Simulation summary

compound & symmetry & system & method & result & experimental value \\
\hline
Al2NiCo & No. 123 & - & MEAM (force field) & energy relative to the composition-weighted average of CoAl and NiAl in their Pm-3m forms 68.23 meV/atom & - \\
Si5C3Ge2 & No. 5 & (1 0 0) face, 15.3 Å thick & PET-OMAD-S (machine-learned potential) & surface energy 1.85 J m⁻² & - \\
WZ AlAs & - & (11-20) face, 10.1 Å thick & r2SCAN & ionisation energy 5.73 eV & AlAs (F-43m): ionisation energy 6 eV \\
Cu4Pt & No. 71 & (0 0 1) face, 19.7 Å thick & MEAM (force field) & surface energy 1.37 J m⁻² & - \\